First-principles data

amorphous SiO2 with 4.1 OH per nm², reaction [C4H10O2Si]H* + MoCl5 → [C4H10O2Si]MoCl4* + HCl at a full inhibitor layer of butyltrihydroxysilane (bound by Si(nBu)(OH)3 + H* → SiC4H11O2* + H2O; 2.8 per nm²), 1.45 nm² cell, gas at 10 Pa by transition-state theory on rev-vdW-DF2//r2SCAN+rVV10 (remark: not checked against measurements; an unconfirmed saddle; one patch of a glass that a learned potential made; the separated products may be too high; the slab has a lower form; with estimated vibrations) -> log10 of the site-normalised net rate (s⁻¹) at 250 °C, parallel reactions not considered -0.5, log10 of the site-normalised net rate (s⁻¹) at 400 °C, parallel reactions not considered -0.5, log10 of the site-normalised net rate (s⁻¹) at 550 °C, parallel reactions not considered -0.5